First-principles data

| crystal | system | functional | remark | result |
|---|---|---|---|---|
| bare TiN(100) surface | reaction C3H7Cl2Si* + H2 → C3H8Cl2Si + H* at a full inhibitor layer of trichloro(propyl)silane (bound by Si(nPr)Cl3 → SiC3H7Cl2* + Cl*; 1.7 per nm²), supercell area of 1.78 nm² | r2SCAN+rVV10 | - | H–Si separation at the saddle point for the bond that forms 1.68 angstrom; H-H separation in the transition state, bond broken in the reaction 1.26 angstrom; shorter of the two scissile chlorine–titanium bond distances at the transition state 2.74 angstrom; chlorine–titanium distance in the transition state for the longer of the two such bonds broken in the reaction 2.74 angstrom; TS imaginary frequency (lower bound) 1104 cm^-1; zero-point correction to the TS energy referenced to the separated reactants 0.04 eV |
| bare tungsten(110) | reaction C11H26NSi* + H2O → C11H27NSi + OH* at a full inhibitor layer of (dimethylamino)dimethyl(octyl)silane (bound by SiMe2(nOct)(NMe2) → SiC11H26N* + CH3*; 1.3 per nm²), supercell area of 1.48 nm² | r2SCAN+rVV10 | crowded by its periodic images | H–Si separation at the saddle point for the bond that forms 2.20 angstrom; dTS(O–H) of the bond cleaved in the reaction 1.24 angstrom; TS imaginary frequency (lower bound) 1323 cm^-1 |
| bare molybdenum(110) | reaction C3H9Si* + H2 → C3H10Si + H* at a full inhibitor layer of (diethylamino)trimethylsilane (bound by SiMe3(NEt2) → C4H10N* + SiC3H9*; 1.3 per nm²), supercell area of 1.54 nm² | r2SCAN+rVV10 | the saddle may be that of another motion | H–Si separation at the saddle point for the bond that forms 3.06 angstrom; H-H separation in the transition state, bond broken in the reaction 0.76 angstrom; smallest of the 3 scissile silicon–molybdenum bond distances at the transition state 2.65 angstrom; longest silicon–molybdenum distance in the transition state among the 3 such bonds broken in the reaction 2.78 angstrom; shorter of the two scissile carbon–molybdenum bond distances at the transition state 2.67 angstrom; carbon–molybdenum distance in the transition state for the longer of the two such bonds broken in the reaction 2.69 angstrom |